First-principles data

[ωB97X-D3(BJ)] VCl₄···(CH₃)₃CNH₂ reactant complex on the gas-phase protonolysis pathway to V((CH₃)₃CNH)Cl₃ + HCl, doublet: scissile V–Cl bond distance = 2.17 Å, V-Cl MBO (bond broken on reaction) = 1.10, scissile H–N bond distance = 1.02 Å, H-N MBO (bond broken on reaction) = 0.95, r(V–N) for the bond made in the reaction = 2.24 Å, Mayer bond order of the V–N bond formed in the reaction = 0.45
[ωB97X-D3(BJ)] the gas-phase insertion VCl4 + SiF2 → V(SiClF2)Cl3: V···Cl separation in the product after cleavage of this bond = 3.67 Å, residual V···Cl Mayer bond order in the product after cleavage of that bond = 0.05, V-Si distance in the product (new bond) = 2.41 Å, Mayer bond order between the newly bonded V and Si atoms in the product = 0.92, Si-Cl distance in the product (new bond) = 2.02 Å, Mayer bond order between the newly bonded Si and Cl atoms in the product = 1.23